Computed values

When Tl2TcBr4Cl2 (C2/m) is calculated with r2SCAN+rVV10, the mean Bader atomic volume of thallium is 30.0 Å³, the mean Bader atomic volume of technetium is 13.1 Å³, the mean Bader atomic volume of bromine is 31.7 Å³ and the mean Bader atomic volume of chlorine is 27.4 Å³. We ran DFT (r2SCAN) on Sc5IrPt4 (P4/mmm) and found that its mean Bader atomic volume of scandium is 9.9 Å³, its mean Bader atomic volume of iridium is 24.8 Å³ and its mean Bader atomic volume of platinum is 25.1 Å³. When K2MgWO2(PO4)2 (P1) is calculated with DFT (r2SCAN), the mean Bader atomic volume of potassium is 20.4 Å³, the mean Bader atomic volume of magnesium is 4.7 Å³, the mean Bader atomic volume of tungsten is 8.9 Å³, the mean Bader atomic volume of phosphorus is 2.8 Å³ and the mean Bader atomic volume of oxygen is 16.0 Å³. We ran DFT (r2SCAN) on Li2PaPd5 (I4/mmm) and found that its mean Bader atomic volume of lithium is 3.1 Å³, its mean Bader atomic volume of protactinium is 17.7 Å³ and its mean Bader atomic volume of palladium is 19.9 Å³. We ran DFT (r2SCAN) on Nb5Cu4Si4 (I4/m) and found that its mean Bader atomic volume of niobium is 14.9 Å³, its mean Bader atomic volume of copper is 12.2 Å³ and its mean Bader atomic volume of silicon is 15.6 Å³. We ran r2SCAN+rVV10 on Tl4Se2S (Cmcm) and found that its mean Bader atomic volume of thallium is 29.4 Å³, its mean Bader atomic volume of selenium is 32.2 Å³ and its mean Bader atomic volume of sulfur is 29.2 Å³. When Sr2AgZn5 (Cmcm) is calculated with DFT (r2SCAN), the mean Bader atomic volume of strontium is 19.7 Å³, the mean Bader atomic volume of silver is 31.5 Å³ and the mean Bader atomic volume of zinc is 20.8 Å³. We ran DFT (r2SCAN) on Bi(SeO3)Br (P212121) and found that its mean Bader atomic volume of bismuth is 19.6 Å³, its mean Bader atomic volume of selenium is 16.1 Å³, its mean Bader atomic volume of bromine is 34.8 Å³ and its mean Bader atomic volume of oxygen is 15.3 Å³. When ordered AgI0.5Br0.5 (I-42d) is calculated with r2SCAN+rVV10, the mean Bader atomic volume of silver is 25.2 Å³, the mean Bader atomic volume of iodine is 43.2 Å³ and the mean Bader atomic volume of bromine is 34.6 Å³. We ran DFT (r2SCAN) on La2CuGaAl6 (P4mm) and found that its mean Bader atomic volume of lanthanum is 23.1 Å³, its mean Bader atomic volume of copper is 24.9 Å³, its mean Bader atomic volume of gallium is 28.4 Å³ and its mean Bader atomic volume of aluminum is 16.9 Å³. When Sc2Ni2Bi (P4/mbm) is calculated with DFT (r2SCAN), the mean Bader atomic volume of scandium is 11.2 Å³, the mean Bader atomic volume of nickel is 18.7 Å³ and the mean Bader atomic volume of bismuth is 28.2 Å³. When IrS2 (C2/m) is calculated with DFT (r2SCAN), the mean Bader atomic volume of iridium is 15.6 Å³ and the mean Bader atomic volume of sulfur is 17.2 Å³. We ran r2SCAN+U on BaLa4Cu5O12 (P4/m) and found that its mean Bader atomic volume of barium is 22.6 Å³, its mean Bader atomic volume of lanthanum is 18.0 Å³, its mean Bader atomic volume of copper is 10.2 Å³ and its mean Bader atomic volume of oxygen is 12.1 Å³. When Zr2Ni2Sn (P4/mbm) is calculated with DFT (r2SCAN), the mean Bader atomic volume of zirconium is 14.2 Å³, the mean Bader atomic volume of nickel is 16.8 Å³ and the mean Bader atomic volume of tin is 23.5 Å³. We ran DFT (r2SCAN) on Ca5Pd4Au (P4/mmm) and found that its mean Bader atomic volume of calcium is 13.5 Å³, its mean Bader atomic volume of palladium is 29.7 Å³ and its mean Bader atomic volume of gold is 32.2 Å³. We ran r2SCAN+rVV10 on Tl4RhSbCl12 (P4/mmm) and found that its mean Bader atomic volume of thallium is 29.4 Å³, its mean Bader atomic volume of rhodium is 12.9 Å³, its mean Bader atomic volume of antimony is 12.1 Å³ and its mean Bader atomic volume of chlorine is 26.9 Å³. We ran r2SCAN+rVV10 on ordered In0.5Ga0.5As (I-42d) and found that its mean Bader atomic volume of indium is 22.9 Å³, its mean Bader atomic volume of gallium is 16.8 Å³ and its mean Bader atomic volume of arsenic is 30.4 Å³. We ran r2SCAN+rVV10 on K2YPaSe4 (P2/m) and found that its mean Bader atomic volume of potassium is 21.1 Å³, its mean Bader atomic volume of yttrium is 15.6 Å³, its mean Bader atomic volume of protactinium is 23.1 Å³ and its mean Bader atomic volume of selenium is 37.7 Å³. When CsMg4AsP2 (P4/mmm) is calculated with r2SCAN+rVV10, the mean Bader atomic volume of cesium is 39.5 Å³, the mean Bader atomic volume of magnesium is 6.8 Å³, the mean Bader atomic volume of arsenic is 44.4 Å³ and the mean Bader atomic volume of phosphorus is 46.5 Å³. We ran DFT (r2SCAN) on Ca3SF3 (R-3) and found that its mean Bader atomic volume of calcium is 13.7 Å³, its mean Bader atomic volume of sulfur is 31.6 Å³ and its mean Bader atomic volume of fluorine is 15.4 Å³. We ran r2SCAN+rVV10 on BaZnInBi2 (C2/m) and found that its mean Bader atomic volume of barium is 31.4 Å³, its mean Bader atomic volume of zinc is 19.0 Å³, its mean Bader atomic volume of indium is 30.8 Å³ and its mean Bader atomic volume of bismuth is 42.0 Å³. We ran DFT (r2SCAN) on LiZr4S8 (F-43m) and found that its mean Bader atomic volume of lithium is 3.6 Å³, its mean Bader atomic volume of zirconium is 12.6 Å³ and its mean Bader atomic volume of sulfur is 29.9 Å³. When Au3SiP7 (P21/m) is calculated with DFT (r2SCAN), the mean Bader atomic volume of gold is 21.4 Å³, the mean Bader atomic volume of silicon is 11.5 Å³ and the mean Bader atomic volume of phosphorus is 17.8 Å³. We ran DFT (r2SCAN) on SrTcF6 (R-3) and found that its mean Bader atomic volume of strontium is 16.6 Å³, its mean Bader atomic volume of technetium is 10.3 Å³ and its mean Bader atomic volume of fluorine is 12.8 Å³. We ran DFT (r2SCAN) on NbCrPt2 (P4/mmm) and found that its mean Bader atomic volume of niobium is 12.9 Å³, its mean Bader atomic volume of chromium is 10.6 Å³ and its mean Bader atomic volume of platinum is 18.7 Å³. We ran DFT (r2SCAN) on Sc3CBi (Cmcm) and found that its mean Bader atomic volume of scandium is 12.8 Å³, its mean Bader atomic volume of carbon is 19.4 Å³ and its mean Bader atomic volume of bismuth is 39.6 Å³. We ran r2SCAN+rVV10 on BiAuS2 (P2/c) and found that its mean Bader atomic volume of bismuth is 22.6 Å³, its mean Bader atomic volume of gold is 30.1 Å³ and its mean Bader atomic volume of sulfur is 26.9 Å³. We ran DFT (r2SCAN) on Pd2ZnAl4 (P4/mmm) and found that its mean Bader atomic volume of palladium is 29.7 Å³, its mean Bader atomic volume of zinc is 14.7 Å³ and its mean Bader atomic volume of aluminum is 8.6 Å³. We ran r2SCAN+rVV10 on C7H14N4OS (P-1) and found that its mean Bader atomic volume of carbon is 8.6 Å³, its mean Bader atomic volume of hydrogen is 5.7 Å³, its mean Bader atomic volume of oxygen is 16.1 Å³, its mean Bader atomic volume of nitrogen is 12.9 Å³ and its mean Bader atomic volume of sulfur is 31.5 Å³. When Ba3FeN3 (P63/m) is calculated with DFT (r2SCAN), the mean Bader atomic volume of barium is 29.4 Å³, the mean Bader atomic volume of iron is 14.2 Å³ and the mean Bader atomic volume of nitrogen is 17.6 Å³. When TiNbAl (Pnma) is calculated with DFT (r2SCAN), the mean Bader atomic volume of titanium is 12.3 Å³, the mean Bader atomic volume of niobium is 20.9 Å³ and the mean Bader atomic volume of aluminum is 17.5 Å³. When BaNiRhP2 (I-4m2) is calculated with DFT (r2SCAN), the mean Bader atomic volume of barium is 25.6 Å³, the mean Bader atomic volume of nickel is 12.4 Å³, the mean Bader atomic volume of rhodium is 17.3 Å³ and the mean Bader atomic volume of phosphorus is 20.6 Å³.